Simulation summary

rutile VO2, (100) slab, 4.5 Å thick film
functional: r²SCAN+rVV10
remark: doubtful: differences from other cells or methods may come from unequal k-meshes, smearings or other settings
largest local spin magnetic moment μ_spin: 0.819 μ_B

Co5ZnO8 (space group F-43m)
functional: GGA-PBEsol
largest local spin magnetic moment μ_spin: 2.258 μ_B

K2NiO2 (space group I4/mmm)
functional: PBE+U
largest local spin magnetic moment μ_spin: 1.526 μ_B

MnTe2 (space group Pa-3), (001) slab, 10.1 Å thick film
functional: GGA-PBE
largest local spin magnetic moment μ_spin: 3.453 μ_B